DFT results

We ran r²SCAN+rVV10 on orthorhombic Bi₂GaLa₅ (space group Pbam) and found that its nearest neighbours (La–Ga) is 2.98 Å and its nearest neighbours (La–Bi) is 3.38 Å.
When (NH4)2CuF4·2H2O (space group C2/c) is calculated with r²SCAN+rVV10, the nearest neighbours (H–O) is 0.99 Å, the nearest neighbours (N–H) is 1.03 Å, the nearest neighbours (H–F) is 1.56 Å and the nearest neighbours (Cu–F) is 1.91 Å.
We ran r²SCAN+U on CaYV2O6 (space group Pc) and found that its nearest neighbours (V–O) is 1.87 Å, its nearest neighbours (Y–O) is 2.22 Å and its nearest neighbours (Ca–O) is 2.29 Å.
When monoclinic SnCu₃SeS₃ (space group Cm) is calculated with DFT-r2SCAN, the nearest neighbours (Cu–S) is 2.27 Å, the nearest neighbours (Cu–Se) is 2.41 Å and the nearest neighbours (Sn–S) is 2.45 Å.
When monoclinic MnI₃ (space group C2/m) is calculated with r²SCAN+U+rVV10, the nearest neighbours (Mn–I) is 2.81 Å.
We ran DFT-r2SCAN on monoclinic PuLi₂SbSe₄ (space group P2/m) and found that its nearest neighbours (Li–Se) is 2.84 Å, its nearest neighbours (Sb–Se) is 2.88 Å and its nearest neighbours (Pu–Se) is 2.92 Å.
We ran DFT-r2SCAN on NaTl2Sc3F12 (space group R-3m) and found that its nearest neighbours (Sc–F) is 1.98 Å, its nearest neighbours (Na–F) is 2.48 Å and its nearest neighbours (Tl–F) is 2.66 Å.
We ran DFT-r2SCAN on triclinic Al₂Ga₂Zn₃ (space group P1̄) and found that its nearest neighbours (Zn–Ga) is 2.59 Å and its nearest neighbours (Zn–Al) is 2.63 Å.
When trigonal Mo₂LaKO₈ (space group P3̄m1) is calculated with DFT-r2SCAN, the nearest neighbours (Mo–O) is 1.72 Å, the nearest neighbours (La–O) is 2.40 Å and the nearest neighbours (K–O) is 2.87 Å.
When NaNd2CuS4 (space group Cmcm) is calculated with DFT-r2SCAN, the nearest neighbours (Cu–S) is 2.34 Å, the nearest neighbours (Nd–S) is 2.78 Å and the nearest neighbours (Na–S) is 3.03 Å.
When orthorhombic VTi₂Si₆ (space group C222) is calculated with DFT-r2SCAN, the nearest neighbours (Si–Si) is 2.51 Å, the nearest neighbours (V–Si) is 2.53 Å and the nearest neighbours (Ti–Si) is 2.55 Å.
When orthorhombic ZnRh₂Y₆ (space group Immm) is calculated with DFT-r2SCAN, the nearest neighbours (Rh–Rh) is 2.65 Å, the nearest neighbours (Y–Rh) is 2.71 Å and the nearest neighbours (Y–Zn) is 3.06 Å.